Computed values

We ran r2SCAN+rVV10 on Al substituting for Mn (site 2 of 2) in α-MnMoO4 (C2/m) (12.5% Al) (remark: not the ground state; doubtful: the cell isn't fully relaxed) and found that its total spin magnetic moment of the cell is 34 μB and its largest atomic spin magnetic moment is 4.233 μB.
We ran DFT-PBEsol on the neutral V_Al defect (site 5 of 5) in rhombohedral Al₅As₂In₂P₅ (R3m) (cell size N_atoms = 42) (remark: doubtful: it relaxed to a cell whose proportions differ from the given one's by over 8%) and found that its total spin magnetic moment of the cell is 1.375 μB and its largest atomic spin magnetic moment is 0.158 μB.
We ran DFT-r2SCAN on the neutral Hᵢ defect in monoclinic MgO₇Si₂Zr (C2) (cell size N_atoms = 33) and found that its total spin magnetic moment of the cell is 1 μB and its largest atomic spin magnetic moment is 0.661 μB.
We ran DFT-PBEsol on a neutral Cd vacancy (site 4 of 6) in Cd6S4SeTe (P3m1) (36-atom cell) (remark: doubtful) and found that its total spin magnetic moment of the cell is 0.222 μB and its largest atomic spin magnetic moment is 0.111 μB.